Calculated properties

With r2SCAN+rVV10, we obtain for alpha-Ga₂O₃ (112̄0) [R3̄c] (thickness t = 7.5 Å) an IP of 7.42 eV.
With r²SCAN, we obtain for the (100) surface of In2Ga3Sb5 [I-4m2] (8.9 Å film) an IP of 4.69 eV.
Calculations on orthorhombic CsRbSbTl (010) [Imm2] (thickness t = 12.4 Å) with TM yield an IP of 1.96 eV.
Calculations on rhombohedral ordered Cd₀.₄Zn₀.₆S₀.₂Te₀.₈ (112̄0) [R3m] (thickness t = 6.5 Å) with HSE06 yield an IP of 5.91 eV.
Calculations on orthorhombic Ga₅N₂P₃ (100) [Imm2] (thickness t = 7.1 Å) with LDA yield an IP of 5.58 eV.
With HSE06, we obtain for the (001) surface of Sr3SeTe2 [Immm] (13.8 Å film) an IP of 4.77 eV.
With PBEsol, we obtain for rhombohedral ordered Cd₀.₅Hg₀.₅S₀.₂₅Te₀.₇₅ (112̄0) [R3m] (thickness t = 4.5 Å) an IP of 5.30 eV.
Calculations on triclinic CsGeS₅Ta (010) [P1̄] (thickness t = 13.2 Å) with SG4 yield an IP of 4.91 eV.
With HSE06, we obtain for orthorhombic O₂PdRb₂ (010) [Cmc2₁] (thickness t = 11.2 Å) an IP of 2.56 eV.
Calculations on a two-dimensional crystal of NiSe₂ with r²SCAN yield an IP of 5.19 eV.
With HSE06, we obtain for the (11-20) surface of KNaTeBr6 [P312] (14.7 Å film) an IP of 6.74 eV.
With HSE06, we obtain for monoclinic BiO₄Y (001) [P2/c] (thickness t = 8.2 Å) an IP of 8.35 eV.
Calculations on tetragonal LaO₄V (001) [I4₁/a] (thickness t = 11.9 Å) with PBEsol yield an IP of 6.82 eV.
Calculations on the (001) surface of Cs2CaF4 [I4/mmm] (7.4 Å film) with PBEsol yield an IP of 6.05 eV.
With PBEsol, we obtain for monoclinic CdClO₂Sb (110) [P2₁/m] (thickness t = 6.6 Å) an IP of 6.49 eV.
Calculations on a two-dimensional crystal of BiSbSeTe₂ with r²SCAN yield an IP of 5.35 eV.
Calculations on rhombohedral In₄P₄SZn (112̄0) [R3m] (thickness t = 6.2 Å) with PBEsol yield an IP of 5.26 eV.
Calculations on the point defect Cd_Ga in a sheet of FGaS (sublattice concentration 1/12) with BLYP yield an IP of 7.93 eV.
With mBEEF, we obtain for trigonal CrKS₂ (112̄0) [P3̄m1] (thickness t = 5.4 Å) an IP of 3.87 eV.
With WC, we obtain for trigonal Cd₂Se₃Zn (101̄0) [P31m] (thickness t = 6.3 Å) an IP of 5.89 eV.
With HISS+SOC, we obtain for a two-dimensional crystal of orthorhombic MgO₃Sn₂ [Pmm2] (number of layers: 1) (remark: doubtful) an IP of 5.11 eV.
With optPBE-vdW, we obtain for the (11-20) surface of MgHgI2 [R-3m] (6.1 Å film) an IP of 6.04 eV.
Calculations on a sheet of TaMo3ReS10 [Cm] (1 layer) with HSE12s yield an IP of 5.72 eV.
With HSE06, we obtain for the (010) surface of InAl4P2As3 [Cm] (4.0 Å film) an IP of 6.16 eV.
With PBEsol, we obtain for tetragonal ordered Mg₀.₄Hg₀.₂Zn₀.₄Se (100) [I4̄m2] (thickness t = 6.2 Å) an IP of 5.39 eV.
With r²SCAN, we obtain for monoclinic Cl₃CrRb (110) [C2/c] (thickness t = 12.0 Å) (remark: not the ground state) an IP of 3.91 eV.
Calculations on the (100) surface of InGa3Al2P6 [C2] (17.6 Å film) with N12-SX yield an IP of 5.83 eV.
Calculations on monoclinic AsCsZn (010) [C2/m] (thickness t = 8.3 Å) with PBEsol yield an IP of 2.47 eV.
Calculations on the (11-20) surface of Ga5NP3As [R3m] (7.5 Å film) with PBEsol yield an IP of 5.32 eV.
Calculations on the (0001) surface of AmCl3 [P63/m] (4.1 Å film) with PBEsol+U yield an IP of 7.55 eV.
Calculations on a (010) film of Sr2ScSbO6 (about 11 Å thick, with S for the outermost O) with PBEsol yield an IP of 6.40 eV.
With HSE06, we obtain for a sheet of SnAt2 [P63mc] (2 layers) an IP of 5.73 eV.